Computed values

aluminum and titanium co-doped monoclinic HfO2 (P21/c) on 12.5% and 6.25% of cation sites respectively, with 3.12% of O sites vacant for charge compensation, zero external stress, random alloy modelled by one Hf26Al4Ti2O62 SQS
functional: r²SCAN+rVV10
effective CN of O: 3.2
mean bond length of oxygen atoms: 2.070 Å

a-InGaZnO (In:Ga:Zn = 3:1:2), H atom (neighbours Zn at 1.72 Å (which has 4 O), Zn at 1.89 Å (5 O); nearest O at 2.04 and 2.38 Å) with the most spin in its sphere at interstitial H (charge 0; as H on metal; nearest metals Zn at 1.7 Å, Zn at 1.9 Å, Zn at 2.7 Å, In at 3.0 Å and Zn at 3.1 Å)
functional: HSE06 on r²SCAN geometries
remark: a learned potential made the glass; the structure isn't a minimum in HSE06; this form is never the stable one in HSE06
integrated s spin density within the atom's PAW sphere: 0.240 electrons

clean (100)-oriented TiN surface, reaction HfCl4 → HfCl3* + Cl* at a full inhibitor layer of butanal (bound by butanal → C4H7O* + ½ H2; 5.6 per nm²), less one molecule per cell,, supercell area 1.78 nm², p_gas = 10 Pa
functional: transition-state theory on optB88-vdW//r²SCAN+rVV10
remark: not checked against measurements; from a constrained structure, not a true saddle; other bonds change too; with estimated vibrations
log10 k_fwd (k_fwd in s⁻¹, adsorbed reactant) at 250 °C: 11.6
base-10 logarithm of the reverse rate coefficient in s⁻¹ at 250 °C: 0.5
log10 of the one-way (forward) rate per site in s⁻¹ at 250 °C, with no reverse reaction: 2.9

(2×1)-reconstructed Si0.5Ge0.5(100) with each dimer atom capped by one H, reaction SiH3Me → SiH2Me* + H* (opening one of the surface's Si-Ge bonds; SiH3Me = methylsilane), 1.22 nm² supercell
functional: r²SCAN+rVV10
remark: this method missed its lab check on barriers; one random arrangement of the alloy
ΔE‡ (from the adsorbed state): 2.00 eV
transition-state energy relative to the separated reactants: 1.74 eV

hexagonal pentatitanium trisilicide, relaxed using the r2SCAN functional
functional: HSE06
areal ballistic conductance for transport normal to the (0001) plane: 0.368 ×10¹⁵ S/m²
areal ballistic conductance for transport normal to the (10-10) plane: 0.261 ×10¹⁵ S/m²
areal ballistic conductance for transport normal to the (11-20) plane: 0.260 ×10¹⁵ S/m²
areal ballistic conductance for transport normal to the (10-11) plane: 0.348 ×10¹⁵ S/m²

free pair of neutral indium and tellurium atoms, lowest electronic state found, head-on collision, vs. center-of-mass energy
functional: scalar-relativistic Hartree-Fock
remark: not checked against measurements
closest-approach distance at 1 eV: 2.130 Å
closest-approach distance at 3 eV: 2.011 Å
closest-approach distance at 10 eV: 1.796 Å
closest-approach distance at 30 eV: 1.542 Å
closest-approach distance at 100 eV: 1.250 Å
closest-approach distance at 300 eV: 1.001 Å

OH-terminated a-MoO3 (4.1 OH/nm²) as a model for molybdenum native oxide, reaction O-H* + Hf(NMe2)4 → O-Hf(NMe2)3* + HNMe2 (Hf(NMe2)4 = tetrakis(dimethylamido)hafnium), supercell area 1.46 nm², p_gas = 10 Pa
functional: transition-state theory on r²SCAN+rVV10
remark: this method missed its lab check on sticking probabilities; a structure isn't fully relaxed; an electron probably moves on adsorption; an upper limit; its electronic state is in doubt; no saddle was found; one patch of a glass that a learned potential made; the path was followed in a higher electronic state
lg(r_net / s⁻¹) per site, competing pathways excluded, T = 150 °C: 4.1
lg(r_net / s⁻¹) per site, competing pathways excluded, T = 250 °C: 4.1
lg(r_net / s⁻¹) per site, competing pathways excluded, T = 350 °C: 4.0
lg(r_net / s⁻¹) per site, competing pathways excluded, T = 450 °C: 4.0

bare a-InGaZnO4, surface Zn atom (bonded to 3 O; 1.7 Å below the adsorbate-free surface's top heavy atom) beside intact adsorbed SiMe3(NHSiMe3), areal coverage of 0.86 per square nanometer
functional: r²SCAN ΔSCF on r²SCAN+rVV10 geometries
remark: its lab check passed, but had no case like this; one small patch, and a learned potential made the glass; its calibration, in a metal, may not carry over; a bond of the surface opens
Zn 2p3/2 XPS peak position on a binding-energy scale zeroed at the adsorbate-free surface's vacuum level and calibrated with one measured line: 1028.03 eV

the reaction MoCl5(g) + 5/3 NH3(g) → Mo(s) + 5/6 N2(g) + 5 HCl(g)
functional: ωB97M-V with measured sublimation enthalpies
remark: this method missed its lab check
enthalpy change of the reaction at 298 K: -0.15 eV

the reaction Ni(CH2CHCH2)Cp(g) + 4 SiH3Cl(g) → NiSi2(s) + CpH(g) + CH3CHCH2(g) + 2 SiCl2(g) + 5 H2(g)
functional: CCSD(T) with measured sublimation enthalpies and rev-vdW-DF2's formation energy of the solid
enthalpy change of the reaction at 298 K: 0.84 eV

surface step Al(Me-amd)(CH3)2* → Al(CH3)2* + Me-amd* on the Al/Ni-terminated NiAl(110) surface, Me-amd: N,N'-dimethylacetamidinate
functional: harmonic transition-state theory on r²SCAN+rVV10//rev-vdW-DF2
remark: the same calculation in rev-vdW-DF2 missed its lab check on barriers
log10(k1/s⁻¹), forward step, T = 200 °C: 10.5
log10(k1/s⁻¹), forward step, T = 300 °C: 11.0
log10(k1/s⁻¹), forward step, T = 400 °C: 11.4
log10 kb (s⁻¹ per site, unit coverages) at 300 °C: 9.8
log10 of the reactive sticking coefficient at 300 °C: 0.0

the aqueous cleavage of the Ti-N bond of Ti(OH)3-NH2 (a cluster model of the oxidised surface of a nitride of Ti) by HF2⁻, 3 further explicit waters, etchant at 1 mol/L, a path on which the metal first binds the new group
functional: ωB97M-V/SMD//B3LYP-D4
remark: this method missed its lab check; the change with temperature is unreliable; the metal has fewer neighbors than in many solids, so may react far more easily than its film; the metal may hold too few waters; ωB97M-V's barriers on metals are below measured ones
largest free energy barrier at 80 °C measured from the reactants or any preceding minimum: 25.8 kJ mol⁻¹
base-10 logarithm of the per-bond Eyring rate in s⁻¹ at 80 °C and an etchant concentration of 1 mol L⁻¹: 9.1

hexagonal zirconium diboride (P6/mmm), AlB2-type, (11-22)[-1-123] shear, other stress components relaxed
functional: r²SCAN
relative volume change at 21% shear strain: 3.0 %
relative volume change at 24.5% shear strain: 3.9 %
relative volume change at 28% shear strain: 4.9 %
relative volume change at 31.5% shear strain: 6.0 %
relative volume change at 35% shear strain: 7.3 %
relative volume change at 38.5% shear strain: 8.7 %

amorphous SiO2 with 4.1 OH per nm², reaction O-H* + Mo(C6H6)2 → O-Mo(C6H6)(C6H6·H)*, 1.45 nm² cell, gas at 10 Pa
functional: transition-state theory on rev-vdW-DF2//r²SCAN+rVV10
remark: this method missed its lab check on sticking probabilities; a lower path may exist; a structure isn't fully relaxed; one patch of a glass that a learned potential made; the product can fall back, so it assumes a further step that takes 1 s; the slab has a lower form
lg(r_net / s⁻¹) per site, competing pathways excluded, T = 150 °C: -3.7
lg(r_net / s⁻¹) per site, competing pathways excluded, T = 250 °C: -5.7
lg(r_net / s⁻¹) per site, competing pathways excluded, T = 350 °C: -7.0
lg(r_net / s⁻¹) per site, competing pathways excluded, T = 450 °C: -8.0

SnO2 (P42/mnm) with Hf on 6.25% of the Sn sites (1.7×10²¹ cm⁻³), periodic array of neutral dopants, at the undoped r2SCAN lattice, no spin-orbit coupling
functional: HSE06 on r²SCAN geometries
remark: not checked against measurements
doped-to-undoped conduction band velocity ratio at the filling level for one electron per dopant, corrected for supercell band folding: 0.98
conduction-band unfolding weight at the nominal Fermi energy for one electron per impurity: 94 %
relative Hf weight in conduction-band states at the one-electron-per-dopant filling level: 0.8 %
fraction of the conduction band on the replaced host atom prior to doping, at the filling level for one electron per dopant: 3.3 %

gas-phase oxidative addition of HCl to RhCl3 to form RhHCl4
functional: r²SCAN-D4//ωB97X-D3(BJ)
remark: the same calculation in ωB97M-V missed its lab check on activation energies; a ground state's spin is unsure
activation enthalpy at 298 K relative to the separated reactants on the triplet surface: 56.7 kJ mol⁻¹

a-Al2O3 (7.2 OH/nm²), MoO2Cl2 adsorbed on a full inhibitor layer of benzenethiol (bound by PhSH + OH* → C6H5S* + H2O; 2.7 per nm²), less one molecule per cell,, 1.11 nm² supercell
functional: transition-state theory on ωB97M-V//r²SCAN+rVV10
remark: not checked against measurements; one patch of a glass that a learned potential made; the slab has a lower form; with estimated vibrations
activation energy for molecular desorption from the Arrhenius equation at 400 °C: 1.12 eV
log10 k_des (k_des in s⁻¹) for desorption of the intact molecule at 250 °C: 6.5
log10 k_des (k_des in s⁻¹) for desorption of the intact molecule at 400 °C: 8.9
log10 k_des (k_des in s⁻¹) for desorption of the intact molecule at 550 °C: 10.4

dissociative ionization of gaseous MoOCl2 into MoOCl + Cl⁺ + 2 e⁻ by electron impact
functional: ωB97M-V//ωB97X-D3(BJ)
remark: not checked against measurements
Eth (thermochemical, 0 K): 17.39 eV

magnesia, Na_i center
functional: r²SCAN with HSE06 band edges + a hydrogenic model with r²SCAN's band mass
remark: a lower state may be missing; the host's gap may be too narrow
(1+/0) thermodynamic transition level above the valence band edge: 6.49 eV
(1+/0) thermodynamic transition level below the conduction band edge: 0.05 eV

borophosphosilicate glass with three B and two P to 14 Si (modelled as Si28B6P4O75), reaction Si-O + H2O → Si-OH + H-O of one molecule with one Si-O bond, mean over 3 typical bonds
functional: r²SCAN on r²SCAN+rVV10 geometries
remark: barely checked against measurements; the glass is a bond-switching model; probably about 0.2 eV too low, to judge by coupled cluster on molecules; at some sites a higher saddle may lie on the way
transition-state energy relative to the gas-phase molecule and pristine glass: 1.45 eV

reaction of [VO2(OH)2]⁻ with HF in water to give [VO2F(OH)]⁻ and H2O
functional: ωB97M-V/SMD//B3LYP-D4 with no outer waters
remark: not checked against measurements, and ωB97M-V/SMD's mean absolute error on binding constants is 8.1 log units
logarithm of the equilibrium constant (log_10 K) at 25 °C: 8.0
standard Gibbs free energy of reaction at 25 °C: -45.7 kJ mol⁻¹

metathesis reaction NbCl5 + SiH2Cl2 → NbHCl4 + SiHCl3 in the gas phase
functional: PBE0-D3(BJ)//ωB97X-D3(BJ)
remark: not checked against measurements
ΔHr(T = 298 K): 8.7 kJ mol⁻¹

reaction SiCH3* + H* → CH4* + Si* on Si-terminated C54-TiSi2(111)
functional: harmonic transition-state theory on optB88-vdW//rev-vdW-DF2
remark: the same calculation in rev-vdW-DF2 missed its lab check on barriers
log10 of the forward rate coefficient in s⁻¹ per surface site at 200 °C, for unit coverages of the reactants: -10.2
log10 of the forward rate coefficient in s⁻¹ per surface site at 300 °C, for unit coverages of the reactants: -6.1
log10 of the forward rate coefficient in s⁻¹ per surface site at 400 °C, for unit coverages of the reactants: -3.2

Sc/Nb co-substituted Pca2₁ HfO2 (Sc on 6.25% of cation sites, Nb on 6.25% of cation sites), zero external stress, random alloy modelled by one Hf28Sc2Nb2O64 SQS
functional: LDA
remark: not checked against measurements
a-axis length: 5.174 Å
unit-cell parameter b: 4.965 Å
lattice constant c: 4.988 Å